DFT results

| formula | symmetry | system | functional | remark | result |
|---|---|---|---|---|---|
| RuSi | Pm-3m, #221 | Mo diffusing by the vacancy mechanism, Ru-substitutional, in a pair with V_Ru, rich limits at Δμi = 0 or zero vacancy formation energy, whichever is reached first, without other compounds | DFT (r2SCAN) | this method missed its lab check; may not be converged with the cell's size; an upper bound; diffusion in real samples may be far faster | activation energy of diffusion with equilibrium vacancies (Ru-rich) 4.74 eV; activation energy of diffusion with equilibrium vacancies (Si-rich) 4.47 eV |
| the reaction HCOOH* → HCOO* + H* on Ir(111) precovered with 1.9 acac per nm² | - | 1.61 nm² cell, acac: acetylacetonate | r2SCAN+rVV10//rev-vdW-DF2 | the same calculation in rev-vdW-DF2 missed its lab check on clean surfaces' barriers | activation barrier from the adsorbed reactant 0.43 eV; reverse activation barrier from the separately adsorbed products 1.26 eV |